We ran r²SCAN on In4SnO8 (C2/m) and found that its calculated band gap is 1.7 eV. We ran GGA-PBEsol on PbPtS₂Se₂ (Imm2) and found that its Debye temperature (elastic) is 182.1 K. When MnP-type NiSi (Pnma) (+2% biaxial strain in the (100) plane, other dimensions held) is calculated with PET-OMAD-S (machine-learned potential), the strain energy is 10.35 meV/atom and the avg. in-plane stress (+ = tension) is 6.716 GPa. When InGaBi₂S₂ (Cm) is calculated with r2SCAN+D3(BJ), the d_min(Ga–first shell) is 2.365 Å and the longest center-to-vertex distance in the Ga coordination polyhedron is 2.694 Å.